Simulation summary

[MACE-MPA-0 (machine-learned potential)] Al3AsP2 (P3m1), neutral antisite phosphorus on the aluminum sublattice (P_Al) (next to 4 P), relative to the pure elements, supercell of 24 atoms: formation energy = 2.7 eV
[MACE-MPA-0 (machine-learned potential)] AlB2-type niobium diboride (P6/mmm), neutral interstitial boron (B_i), in the niobium-rich limit, using a cell of 24 atoms: formation energy = 6.4 eV
[DFT (r2SCAN)] LiNO3 (R-3c), neutral N vacancy, 40-atom cell, from the pure elements (remark: doubtful: it includes the strain energy of another functional's geometry): formation energy = 2.8 eV
[r²SCAN+rVV10] SiO2 (P213), neutral Si vacancy (site 1 of 2), 24-atom cell, Si-rich (remark: doubtful: it includes the strain energy of another functional's geometry): formation energy = 16.9 eV
[DFT (r2SCAN)] GeSiO4 (P21/c), neutral Si-on-Ge antisite, 36-atom cell, from the pure elements (remark: doubtful: it includes the strain energy of another functional's geometry): formation energy = -2.8 eV
[DFT-LDA] TiMo2TaS8 (Pmm2), neutral Mo vacancy (site 2 of 2), 24-atom cell, from the pure elements (remark: doubtful: it includes the strain energy of another functional's geometry): formation energy = 5.7 eV
[DFT (PBEsol)] rutile SnO2 (P42/mnm), neutral O vacancy, 24-atom cell, O-rich (remark: doubtful: it includes the strain energy of another functional's geometry): formation energy = 4.2 eV
[MACE-MPA-0 (machine-learned potential)] GeSi8Sn3 (Cm), neutral antisite germanium on the tin sublattice (Ge_Sn) (site 2 of 3), relative to the pure elements, supercell of 36 atoms: formation energy = -0.3 eV